tetragonal AZTS (space group P-42c) by r2SCAN meta-GGA -> directional harmonic mean hole mass ⟨1/mh*⟩⁻¹ 0.354 m₀
titanium(IV) oxide(B) (space group C2/m), +2.25% shear strain between [001] and [010] by GFN1-xTB (tight binding) (remark: doubtful) -> directional harmonic mean hole mass ⟨1/mh*⟩⁻¹ 2.769 m₀; vs measured: unstrained TiO2 (anatase, I41/amd): hole mass = 0.8 m_e
RbKZnTe (space group F-43m), on the lattice of RbKHgTe by r2SCAN meta-GGA -> directional harmonic mean hole mass ⟨1/mh*⟩⁻¹ 0.604 m₀, shear modulus (VRH average) 8.38 GPa, Hill-averaged Young's modulus 20.99 GPa, C11 22.11 GPa, C12 10.14 GPa
Zn2LaBiO6 (space group R-3), +3.6% shear strain between [11-20] and [1-100] by DFT (PBEsol) (remark: doubtful) -> directional harmonic mean hole mass ⟨1/mh*⟩⁻¹ 1.474 m₀
C2As2F12N2Te4 (space group P21/c), at 0.5 GPa by DFT-LDA (remark: doubtful) -> directional harmonic mean hole mass ⟨1/mh*⟩⁻¹ 4.093 m₀
rhombohedral BeHg₃STe₃ (space group R3m) by DFT-LDA (remark: doubtful: the gap is so narrow that the bands may be inverted) -> directional harmonic mean hole mass ⟨1/mh*⟩⁻¹ 0.114 m₀
tetragonal F₇K₃Si (space group P4/mbm) by r2SCAN meta-GGA (remark: doubtful) -> directional harmonic mean hole mass ⟨1/mh*⟩⁻¹ 5.899 m₀
orthorhombic AlAs₂In₄P₃ (space group Imm2) by DFT-LDA -> directional harmonic mean hole mass ⟨1/mh*⟩⁻¹ 0.315 m₀